DFT results

Q: What does RPA@r2SCAN give for hexagonal TeO3 (space group P6322)?
A: The energy relative to the R-3c structure is 58.01 meV/atom.